PBE+D3(BJ) run on SiCO4 (Cmmm) finished: volume = 8 Å³ per atom
GGA-PBEsol run on Mg6ZnS7 (R-3m), under uniaxial strain of -2% in the [0001] direction finished: mean lateral strain ε_lat = 0.475 %
GGA-PBE run on SnGe2Si3N8 (Pm), +2% uniaxial strain along [001], other dimensions held (remark: without LO-TO splitting) finished: highest-frequency Γ mode without LO–TO splitting = 996 cm-1
GGA-PBEsol run on ZnHgSeTe (R3m) finished: D_calc = 6.920 g/cm³, mean nearest-neighbour (NN) spacing = 2.593 Å, a = 4.291 Å, lattice constant c = 21.34 Å, mean distance between the zinc site and the 4 closest atoms = 2.576 Å
HSE06@PBE run on Al3NO3 (R-3m) finished: theoretical direct gap Eg,dir = 5.777 eV
AM05 run on high quartz (silicon dioxide), under uniaxial strain of +1% in the [1-100] direction finished: electron band mass = 0.53 m_0 [lab value: SiO2 (amorphous): electron mass 0.5 m_e (film, tunnelling effective mass, thermally grown thin oxide, Fowler-Nordheim tunnelling)]
HSE06@PBE run on Sr2H2ClBr (P4mm), at 8 GPa finished: theoretical bandgap energy = 4.4 eV
revPBE+D3(BJ) run on InAlPSb (Pmm2) finished: volume = 27 Å³ per atom